Simulation summary

| compound | method | remark | migration barrier of the Ta_Mo–V_Mo complex [eV] |
|---|---|---|---|
| Ta diffusing through the bulk of bcc Mo | PBEsol | the same calculation in r2SCAN missed its lab check | 1.32 |